Within r2SCAN+rVV10, the (110) surface plane of Zn4In3Al5Se16 in P-4, #81 is found to have a semilocal IP of 6.94 eV and a semilocal EA of 4.81 eV.
the Si–O–Si(O) dimer terminated by NC (left) and H (right) and strained by −1% was studied in GGA-PBE, where its destabilization energy from strain and crowding equals 1.07 eV per dimer and its ionization energy (IE) equals 6.70 eV.
Within HSE06 hybrid DFT, Mo2SCl2 in Cmcm is found to have a calculated E_gap of 1.86 eV.
GaAlI4 in I-4, #82 was studied in r2SCAN+rVV10, where its volumetric mass density equals 4.07 g/cm3, its decomposition energy (negative if stable) equals 55 meV per atom and its E_coh equals 2.66 eV atom⁻¹.